formula, case, theory, remark, E(-2/-3) − E_V in terms of the 4H-SiC valence band edge [eV]
C vacancy near the interface of SiO2 on 4H-SiC(11-20), "0.8 Å into the 4H-SiC from interface 2, at a site bonded to 1 O + 3 Si", r2SCAN, one site in one model; a metastable level in HSE06; a charge may be bound only by the small cell; an unsure charge correction; the same calculation in HSE06 missed its lab check, 0.24